DFT results

Within LDA, ordered Ge0.5Si0.5P in P3m1 (at 0.5 GPa) is found to have a calculated smallest direct gap of 0.894 eV.

ordered Sc0.5In0.5N in P4/mmm (-1.5% uniaxial strain along [100]) was studied in PBE, where its calculated smallest direct gap equals 0.914 eV.

W3MoO12 in Pmm2 (+1.6% uniaxial strain along [010]) was studied in PBE0@PBE, where its calculated smallest direct gap equals 2.594 eV.

Within HSE06, Pb2F2ClBr in P4mm (-3% uniaxial strain along [100]) is found to have a calculated smallest direct gap of 4.109 eV.